At the PBE0-D3(BJ) level, the gas-phase reaction Pt(MeCp)Me3 + H2 → PtHMe3 + MeCpH (remark: not checked against measurements; the saddle lies below the separated products; oxidative addition wasn't searched) shows a ΔH^‡ at 298 K for one step, referenced to isolated reactants of 142.4 kJ mol⁻¹ and an entropy of activation at 298 K and 1 bar (elementary step, from separated reactants) of -114 J/(mol K).
At the PW6B95-D3(BJ)//ωB97X-D3(BJ) level, the gas-phase reaction TiCl4 + cyclo[CH2SiH2CH2SiH2] → Ti(CH2SiH2CH2SiH2Cl)Cl3 (second reactant: a molecular model of a carbosilane ring of two Si; surface modeled: a low-k organosilicate) (remark: not checked against measurements; another of the model's groups binds in the highest saddle, which may lie too low) shows a Δ‡H at 298 K (singlet PES, referenced to separated reactants) of 110.9 kJ mol⁻¹.
At the ωB97M-V//PBE0-D3(BJ) level, the gas-phase reaction Hf(NHMe)4 → HfH(NHMe)3 + HN=CH2 (remark: not checked against measurements; the saddle lies below the separated products) shows a one-step enthalpic barrier at 298 K of 167.1 kJ mol⁻¹, a Gibbs activation energy of the one-step reaction at 298 K and 1 bar of 175 kJ mol⁻¹, a Gibbs activation energy of the one-step reaction at 500 K and 1 bar of 178 kJ mol⁻¹ and a Gibbs activation energy of the one-step reaction at 700 K and 1 bar of 181 kJ mol⁻¹.
According to PBE0-D3(BJ)//ωB97X-D3(BJ), the gas-phase formation of CH$_{3}$B(CH$_{3}$)SiH$_{3}$ and CH$_{4}$ from B(CH$_{3}$)$_{3}$ and SiH$_{4}$ by silylation (remark: not checked against measurements) has a Δ‡H at 298 K (singlet PES, referenced to separated reactants) of 102.3 kJ mol⁻¹.
According to ωB97M-V//PBE0-D3(BJ), the gas-phase reaction Zn(OtBu)2 + HF → ZnF(OtBu) + tBuOH (remark: not checked against measurements; the saddle lies below the separated products; the reactants first form a complex; the barrier from the reactants' complex may be much higher) has a ΔH^‡ at 298 K for one step, referenced to isolated reactants of -53.0 kJ mol⁻¹, an activation Gibbs energy ΔG‡ at 298 K and 1 bar for a single step, with separated reactants as the zero of energy of -9 kJ mol⁻¹, an activation Gibbs energy ΔG‡ at 500 K and 1 bar for a single step, with separated reactants as the zero of energy of 21 kJ mol⁻¹ and an activation Gibbs energy ΔG‡ at 700 K and 1 bar for a single step, with separated reactants as the zero of energy of 53 kJ mol⁻¹.
According to ωB97M(2)//PBE0-D3(BJ), the gas-phase reaction W(NtBu)2(NMe2)2 + SiH4 → W(NtBu)2H(NMe2) + SiH3(NMe2) (remark: not checked against measurements; a lower saddle may have been missed) has a ΔH^‡ at 298 K for one step, referenced to isolated reactants of 44.9 kJ mol⁻¹.
According to ωB97M(2)//PBE0-D3(BJ), the gas-phase reaction Sn(vinyl)Cl3 → SnHCl3 + C2H2 (remark: not checked against measurements) has a one-step enthalpic barrier at 298 K of 357.9 kJ mol⁻¹.
According to PBE0-D3(BJ)//ωB97X-D3(BJ) (ωB97X-V for some structures), the gas-phase reaction MoOCl4 + B(OH)(OSiH3)2 → Mo(OB(OSiH3)2)(OH)Cl4 (second reactant: a molecular model of boron's hydroxyl; surface modeled: silica) (remark: not checked against measurements) has a Δ‡H at 298 K (singlet PES, referenced to separated reactants) of 108.6 kJ mol⁻¹.